Computed values

a-SiO₂ functionalized with OH at 4.1 groups/nm², surface O atom (bonded to Si, and to Hf of the adsorbate; accepting an H bond from O; 0.1 Å below the adsorbate-free surface's top heavy atom) beside reacted Hf(NEt2)4 (turned into C16H41HfN4 (with H from the slab, on O)), adsorption density 0.34 nm⁻² | r²SCAN ΔSCF on r²SCAN+rVV10 geometries (remark: its lab check passed, but had no case like this; one small patch, and a learned potential made the glass; the surface is metastable, as it has a lower form; other products may be lower) | O 1s core-level binding energy (CLBE, from the surface's pre-adsorption vacuum level, aligned to one measured peak): 536.29 eV | oxygen 1s core-electron binding energy shift (ΔCEBE) from the same level in the substrate: -1.92 eV | O 1s CLS in the initial-state approximation, relative to the substrate peak: -1.33 eV | O 1s final-state shift vs. the substrate line: -0.59 eV
gas-phase reaction AlCl2(NiPr2) → AlHCl2 + iPrN=CMe2 | r²SCAN-D4//PBE0-D3(BJ) (remark: not checked against measurements) | enthalpy of reaction at 298 K: 153.3 kJ mol⁻¹
t-phase Hf₀.₅Zr₀.₅O₂ (space group P42/nmc) with 12.5 cation% Ce, in-plane lattice fixed to the polar phase's (111) plane at +2% biaxial strain, most stable orientation of this phase, one Hf₁₄Zr₁₄Ce₄O₆₄ special quasirandom structure | LDA (remark: not checked against measurements; the tetragonal cell is distorted, and is tetragonal only on average) | pseudocubic short-axis length: 5.094 angstrom | pseudocubic lattice parameter bpc, with apc ≤ bpc ≤ cpc: 5.110 angstrom | longest pseudocubic lattice parameter: 5.190 angstrom
hydroxylated monoclinic ZrO2(-111), with 4.5 bridging OH per nm², C atom (in C2F3O2; bonded to 2 O and C) of reacted CF3COOH (split into C2F3O2 (on Zr) and H (on O)), coverage 0.75 per nm² | r²SCAN ΔSCF on r²SCAN+rVV10 geometries (remark: not checked against measurements; other products may be lower; less sure, as electrons probably drifted into a level that the hole pulls down) | ΔBE(C 1s) vs. C bonded to 2 O and C in CF₃COOH(g): -2.46 eV | ΔBE_final-state(C 1s) vs. C bonded to 2 O and C in CF₃COOH(g): -1.93 eV
HfCl₂⁺ + OH⁻ channel in the electron-impact ion-pair dissociation of gas-phase HfCl₂(OH) | ωB97M-V//ωB97X-D3(BJ) (remark: not checked against measurements) | thermochemical threshold at 0 K: 11.50 eV
the reaction Al(CH3)3Cl* → Al(CH3)3* + Cl* on Ru(0001) | harmonic transition-state theory on optB88-vdW//rev-vdW-DF2 (remark: the same calculation in rev-vdW-DF2 missed its lab check on barriers; a bond is so stretched that an adsorbate may be little more than its pieces; the barrier may be far too high, as the path may not begin at the reactant's lowest pose; further bonds break past the saddle) | log10(k1/s⁻¹), forward step, T = 200 °C: 0.1 | log10(k1/s⁻¹), forward step, T = 300 °C: 2.6 | log10(k1/s⁻¹), forward step, T = 400 °C: 4.5
bare CoSi2(111), ending in a Si-Co-Si trilayer, Si atom (in CH3Cl2Si; bonded to C and 2 Cl, and to Co of the surface) of reacted SiMeCl3 (split into CH3Cl2Si (on Co and Si) and Cl (on Co and Si)), coverage 0.91 per nm² | PBEsol ΔSCF on r²SCAN+rVV10 geometries (remark: its lab check passed, but had no case like this; other products may be lower) | BE(Si 2p3/2) relative to the Fermi edge with single-line experimental calibration: 101.05 eV | silicon 2p3/2 core-electron binding energy shift (ΔCEBE) from the same level in the substrate: 1.47 eV
monoclinic HfO2 (P21/c), Se on O's site, on the 4e site with 3 Hf + 1 O neighbours at a mean 2.19 Å | HSE06 (remark: the host's gap may be too narrow) | (+4/+2) charge transition level above the VBM: 1.58 eV | (+4/+2) charge transition level below the CBM: 4.10 eV | (+2/0) charge transition level above the VBM: 2.26 eV | (+2/0) charge transition level below the CBM: 3.42 eV
Ti at the Σ3(110) twist GB in bcc Mo, substitutional solute on the Mo site, 2.37 atoms nm⁻² | r²SCAN + Landauer transport (remark: this method missed its lab check on pure metals' clean boundaries; the solute hardly binds there; the solute's site lies off the boundary plane; may not be converged) | segregation-induced change in GB specific resistance: 0.091 fΩ m² | RA: 0.851 fΩ m² | average reflection probability R: 49.6 % | Landauer conductance per unit area: 0.5831 ×10¹⁵ S/m²
initially bare InP(110), after adsorbing 5.4 F per nm², 1.47 nm² cell | HSE06//r²SCAN+rVV10 (remark: a rebuilt layer, which a real surface needn't reach; r2SCAN+rVV10 missed its lab check on level shifts) | E_vac(modified) − E_vac(unmodified), each relative to the potential deep in the slab: 0.49 eV
Ir on Zr's site in amorphous Zr41Si11N48, mean over sites | r2SCAN (remark: not checked against measurements; a learned potential made the glass; some hops don't start from their lowest state; other atoms move most in some hops; sites were chosen for an easy hop of the host's atom) | migration energy for exchange with a neighbouring Zr vacancy: 1.85 eV
NbNiTe5 (Cmcm), r2SCAN structure, axes a < b < c | r²SCAN + SOC + Boltzmann transport with a constant mean free path (remark: the same calculation in r2SCAN missed its lab check; without dispersion, so weakly bound layers or chains may lie too far apart; a component's sign depends on the scattering that is assumed; so anisotropic that a polycrystal's value can lie far from the mean) | ordinary RH (B ∥ a, B → 0, 295 K): -44.0 ×10⁻¹⁰ m³/C | 295 K ordinary Hall coeff. (low field, B along b, − for electrons, + for holes): 7.16 ×10⁻¹⁰ m³/C | low-field ordinary Hall coeff. (295 K, B ∥ c, n-type negative): 9.45 ×10⁻¹⁰ m³/C | direction-averaged ordinary low-field Hall coefficient RH at 295 K (negative for electrons): -9.12 ×10⁻¹⁰ m³/C